{"compound": "perovskite gadolinium orthogallate", "system": "iron interstitial defect", "method": "r2SCAN", "volume that one added Fe atom takes up [Å³]": 22.6, "change of the cell's net moment with one Fe atom added [μB]": 2}
{"compound": "inverse spinel zinc orthostannate", "space_group": "Imma, no. 74", "system": "iron interstitial defect", "method": "r2SCAN", "remark": "with one Zn atom pushed out of its site", "volume that one added Fe atom takes up [Å³]": 26.1}
{"compound": "Pt13B2", "space_group": "P-1, no. 2", "system": "iron interstitial defect", "method": "r2SCAN", "volume that one added Fe atom takes up [Å³]": 15.7, "change of the cell's net moment with one Fe atom added [μB]": 4.38}
{"compound": "Ba4(CN2)N2", "space_group": "Pnma, no. 62", "system": "iron interstitial defect", "method": "r2SCAN", "volume that one added Fe atom takes up [Å³]": 15.1, "change of the cell's net moment with one Fe atom added [μB]": 3.16}
{"compound": "Ca2ScO3", "space_group": "Immm, no. 71", "system": "iron interstitial defect", "method": "r2SCAN", "volume that one added Fe atom takes up [Å³]": 24.0, "change of the cell's net moment with one Fe atom added [μB]": 0.00}